DFT results

Formula  Space group  Theory  Result
BaZnSe$_{2}$  Pnma  r²SCAN+rVV10  ⟨q$_{Bader}$⟩(Ba) 1.45 e; ⟨q$_{Bader}$⟩(Zn) 0.80 e; ⟨q$_{Bader}$⟩(Se) -1.13 e
Sr$_{8}$Al$_{3}$  P$\bar{1}$  r²SCAN  ⟨q$_{Bader}$⟩(Sr) 1.10 e; ⟨q$_{Bader}$⟩(Al) -2.92 e
Ba2Sr5Ca3  C2/m  r²SCAN  ⟨q$_{Bader}$⟩(Ba) 0.35 e; ⟨q$_{Bader}$⟩(Sr) 0.23 e; ⟨q$_{Bader}$⟩(Ca) -0.48 e
Mg$_{3}$TaIr$_{4}$  P4/mmm  r²SCAN  ⟨q$_{Bader}$⟩(Mg) 1.62 e; ⟨q$_{Bader}$⟩(Ta) 1.67 e; ⟨q$_{Bader}$⟩(Ir) -1.63 e